Computed values

Zn$_{5}$In$_{2}$Te$_{8}$ (#119), start: r²SCAN, carriers: electrons; G₀W₀@r2SCAN; G₀W₀ conduction-band effective mass in the light-mass direction 0.19 m₀; G0W0 electron effective mass along the heaviest direction 0.20 m₀; assured G0W0 electron DOS effective mass 0.21 m₀; n-type Fermi surface complexity factor N$_{v}$*K* from G0W0 1.2; assured electron Fermi-surface complexity factor N$_{v}$*K* at the G₀W₀ level 1.2
NaNbO3 (R3c), start: r²SCAN, carriers: electrons; G₀W₀@r2SCAN; G₀W₀ conduction-band effective mass in the light-mass direction 1.05 m₀; G0W0 electron effective mass along the heaviest direction 1.72 m₀; m*$_{DOS}$ (electrons, G0W0) 2.45 m₀; assured G0W0 electron DOS effective mass 2.45 m₀; n-type Fermi surface complexity factor N$_{v}$*K* from G0W0 2.3; assured electron Fermi-surface complexity factor N$_{v}$*K* at the G₀W₀ level 2.3